Compound  Space group  Case  Method  Remark  Result
pristine NiSi(010) in the Pnma setting with b as the smallest lattice parameter  -  surface Si atom (bonded to 4 Ni and Si, and to C of the adsorbate; 0.1 Å above the adsorbate-free surface's top heavy atom) beside reacted CF3COOH (split into OH (on Si) and C2F3O (on Ni and Si)), θ = 0.89 nm⁻²  RPBE ΔSCF on r2SCAN+rVV10 geometries  its lab check passed, but had no case like this; the thin slab distorts; the surface is metastable, as it has a lower form; other products may be lower  core-level Si 2p3/2 binding energy (from the Fermi level, calibrated to one measured line) 99.20 eV; core-level Si 2p3/2 binding-energy shift (relative to the substrate's own line) -0.48 eV
Ti-doped t-ZrO$_{2}$ (P42/nmc, 12.5% Ti on cation sites)  -  lattice-matched to the polar phase's (111) plane under +2% biaxial strain, own minimum-energy orientation, cation disorder from a single Zr$_{28}$Ti$_{4}$O$_{64}$ SQS  r²SCAN  not checked against measurements; the tetragonal cell is distorted, and is tetragonal only on average  mean optical permittivity 5.11
monoclinic HfO2  P21/c  vacancy of O, charge +1, spin 1/2, on the O site with 3 Hf at a mean 2.08 Å, about C1 symmetry  HSE06  -  net spin on all the Hf atoms 0.65 electrons; net spin on all the O atoms 0.35 electrons
gas-phase dissociative electron attachment e⁻ + BH(OMe)2 → BH(OMe)⁻ + OCH3  -  -  r2SCAN-D4//ωB97X-D3(BJ)  not checked against measurements  thermochemical threshold energy at 0 K 5.53 eV
alpha-silicon nitride  -  $\mathrm{In_{Si}}$ defect, substitutional on Wyckoff letter c (multiplicity 6), nitrogen coordination number 4, mean neighbour distance 1.74 Å  r2SCAN with HSE06 band edges + a polaron self-interaction correction  a charge may not be stable; such peaks were too low in GaN; this method missed its lab check on levels  emission peak if radiative (electron capture at charge 0) 4.33 eV
a Si dangling bond (backed by two O and one Si) near the interface of SiO2 on Si(111)  -  1.4 Å into the amorphous SiO2 from interface 1, total charge 0, reaction: Si• + NH3 → Si-NH2 + H  HSE06  one path at one site in one model; the released atom ends up bonded, not free; an end point may not be fully relaxed; more than one step, with one saddle converged; the path dips below its end; not checked against measurements  reverse barrier 0.96 eV
bare α-Al2O3(0001)  -  recoil ejection of O from the surface, kick 25° from the outward normal at a random open azimuth to the O atom, which has 3 O-Al bonds to the surface and lies 0.14 Å below the highest atom, 1.37 nm² cell at 0 K, one trajectory after a recoil of 14.09 eV  r2SCAN molecular dynamics  -  greatest force pulling the O back 4.70 eV/Å; rise of the O at the greatest force 1.38 Å; angle of its flight from the normal (as the O comes clear) 52 degrees; kinetic energy of its lateral motion (as the O comes clear) 1.01 eV; kinetic energy of the slab (as the O comes clear) 1.55 eV; largest displacement in the slab (as the O comes clear) 1.32 Å
CuAl  No. 12  (111) slab, outer planes as cut: Cu2/Al/Al/Cu at depths of 0.0/0.3/0.4/1.1 Å, axes: 12.1 × 4.1 × 6.9 Å  RPBE//rev-vdW-DF2  not checked against measurements  work function 4.3 eV
OH-terminated α-cristobalite SiO$_{2}$(101), 4.9 single SiOH/nm²  -  reaction O-Zr(NMe2)3* → O-Zr(NMe2)(NMeCH2)* + HNMe2 (hydrogen transfer between ligands; following O-H* + Zr(NMe2)4 → O-Zr(NMe2)3* + HNMe2; the grafted Zr is bonded to one O and one OH of the surface), cell cross-section 1.63 nm² parallel to the surface  transition-state theory on rev-vdW-DF2//r2SCAN+rVV10  not checked against measurements; a lower path may exist  log10 of the rate constant of crossing the barrier in s⁻¹ (100 °C) -3.6; log10 of the rate constant of crossing the barrier in s⁻¹ (200 °C) -0.3; log10 of the rate constant of crossing the barrier in s⁻¹ (300 °C) 1.9; log10 of the rate constant of crossing the barrier in s⁻¹ (400 °C) 3.5
Si-terminated Mo$_{3}$Si(110) with one Si atom in the surface plane replaced by As  -  -  RPBE on rescaled rev-vdW-DF2 geometries  the same calculation in rev-vdW-DF2 missed its lab check on pure metals  substitution energy (As taken from gaseous AsH3 minus 3/2 H2, Si returned to solid Si) -1.02 eV; segregation energy (from the like site 3.2 Å deep, negative if this site is favored) -1.82 eV
silicon  -  $\mathrm{Si_{i}}$ defect, charge +1, spin 1/2, about C3v symmetry, nucleus: Si with 4 Si at 2.35 to 2.36 Å, 5.68 Å from the atom with the most spin, mean of 3 alike  HSE06  this charge is never the stable one  net spin on the atom (in its Voronoi cell) 0.003 electrons; net s spin on the atom (in its PAW sphere) 0.002 electrons
the reaction CH2NH2* → CH2* + NH2* on Si-terminated tetragonal WSi2(112)  -  -  harmonic transition-state theory on optB88-vdW//rev-vdW-DF2  the same calculation in rev-vdW-DF2 missed its lab check on barriers  log10 of the forward rate constant in s⁻¹ (200 °C) 3.5; log10 of the forward rate constant in s⁻¹ (300 °C) 5.1; log10 of the forward rate constant in s⁻¹ (400 °C) 6.3
amorphous 2:1:1 indium-gallium-zinc oxide  -  O atom (bonded to 3 In and 1 Zn at 2.06 to 2.29 Å), no defects, quench #5  LAK on r2SCAN geometries  such values missed their lab check; a learned potential made the glass; the sign means little, as η is near 1  quadrupole coupling C_Q of ¹⁷O 2.84 MHz
amorphous 2:3:1 indium-gallium-zinc oxide  -  Zn atom (bonded to 4 O; 2.24 Å from the defect) at an O vacancy holding one H (charge +1; as H on metal; the missing O was bonded to 1 In, 2 Ga and 1 Zn; nearest metals Ga at 2.0 Å, Ga at 2.2 Å, Zn at 2.2 Å, In at 2.6 Å and Ga at 2.9 Å)  LAK on r2SCAN geometries  such values missed their lab check; a learned potential made the glass; includes a lasting rearrangement of the glass  quadrupole coupling C_Q of ⁶⁷Zn -29.0 MHz
HF on GaN(0001) carrying Cl at a 3:4 ratio to the top Ga atoms  -  intact molecule, surface coverage 0.95 nm^-2  r2SCAN+rVV10  not checked against measurements; distant slab atoms move, so it may depend on the cell's size; the slab has an unscreened polarization field  adsorption energy (negative if bound) -0.53 eV
GaSb  F-43m  S on Sb's site at the coherent twin boundary on (111), a rotation twin, charge +1  r²SCAN  -  Bader charge of S (on the site nearest the fault plane) -0.94 e; distance from S to its nearest atom (on the site nearest the fault plane) 2.546 Å; Bader charge of S (far from the fault) -0.94 e; distance from S to its nearest atom (far from the fault) 2.546 Å
bixbyite In2O3  Ia-3  Fe migration by the interstitial mechanism, path: the lowest for long-range travel, charge +3  PBEsol  the supercell may bias an open shell's anisotropy; not checked against measurements  lowest principal value of the saddle's elastic dipole less the ground state's orientation average (positive if it expands the crystal) -1.4 eV; middle principal value of the saddle's elastic dipole less the ground state's orientation average (positive if it expands the crystal) 8.5 eV; highest principal value of the saddle's elastic dipole less the ground state's orientation average (positive if it expands the crystal) 10.5 eV
bare Co(0001)  -  reaction Ru(tmm)(CO)3 → C7H5O3Ru* + H* (by C-H scission; Ru(tmm)(CO)3 = tricarbonyl(trimethylenemethane)ruthenium) at a full inhibitor layer of (dimethylamino)trimethylsilane (bound by SiMe3(NMe2) → SiC5H14N* + ½ H2; 2.0 per nm²), less one molecule per cell,, 1.47 nm² cell  rev-vdW-DF2//r2SCAN+rVV10  not checked against measurements; an unconfirmed saddle  transition-state energy (relative to the separated reactants) -2.24 eV; activation barrier (from the adsorbed state) 0.60 eV; shift of the transition-state energy by the inhibitor (inhibited less uninhibited surface, each at its best site) -0.06 eV
β-ZrF$_{4}$(100) + 1 ZrF$_{4}$ unit  -  ligand transfer F* + Al(CH3)3 → CH3* + AlF(CH3)2, which hands CH3 to the added Zr atom (originally bonded to 6 F), simulation cell with a 1.54 nm² cross-section parallel to the surface  rev-vdW-DF2//r2SCAN+rVV10  not checked against measurements; the product has a lower form  reaction energy (from the separated reactants to the separated products) 0.81 eV; desorption energy of the gaseous product 2.15 eV
InGaZnO$_{4}$ in the amorphous phase  -  O atom (bonded to 1 In, 2 Ga and 1 Zn; to 1 In and 2 Ga without the defect; 3.56 Å from the defect) at an O vacancy (charge 0; the missing O was bonded to 3 In and 1 Zn; nearest metals In at 1.7 Å, Zn at 1.7 Å, In at 2.3 Å, In at 2.6 Å and Ga at 3.6 Å)  HSE06 on r2SCAN geometries  such values missed their lab check; a learned potential made the glass  quadrupole coupling C_Q of ¹⁷O 3.86 MHz
aqueous oxidation of the Si-H bond of Si(SiH3)2F-H (a cluster model of silicon) by H2O2 with HF  -  3 additional explicit water molecules, 1 M preassociated etchant, single-step oxidation  ωB97M-V/C-PCM//B3LYP-D4  this method missed its lab check  Gibbs energy barrier at 25 °C (largest rise from the reactants or any minimum reached first) 109.3 kJ/mol; log10 of the Eyring rate per bond in s⁻¹ (25 °C, 1 mol/L of preassociated etchant) -6.4
Si–Ge oxidation reaction between HO$_{2}$⁻ and the SiH$_{2}$F–GeH$_{3}$ molecular cluster model of SiGe in aqueous solution  -  3 extra explicit H2O, [etchant] = 1 M, multistep oxidation pathway  DLPNO-CCSD(T)/CBS//B3LYP-D4 plus ωB97M-V/SMD solvation  this method missed its lab check; the change with temperature is unreliable; another path, with a much lower barrier, may be taken instead; ωB97M-V's barriers for Ge and SiGe are far above those from measured etch rates  log10 of the Eyring rate per bond in s⁻¹ (80 °C, 1 mol/L of etchant) 8.3
amorphous 3:1:1 indium-gallium-zinc oxide  -  mean spectrum of 8 random O atoms, defect-free quenched configuration #4, spectral broadening 1 eV, measured ZnO peak used as the energy calibration standard  r2SCAN with half a core hole  such values missed their lab check; a learned potential made the glass  onset of the O K-edge absorption (where the cross-section reaches 0.25 Mb) 531.61 eV; centroid of the O K-edge absorption (over 528 to 548 eV) 538.64 eV; peak energy of the O K-edge absorption (1st of 2 peaks) 533.9 eV; peak energy of the O K-edge absorption (2nd of 2 peaks) 537.6 eV
H loss from CH$_{3}$CH* to give CH$_{2}$CH* and H* on Si-terminated C49-TiSi$_{2}$(021) (a axis shortest, b axis longest)  -  -  r2SCAN+rVV10//rev-vdW-DF2  not checked against measurements  reaction energy (each species adsorbed separately) -0.23 eV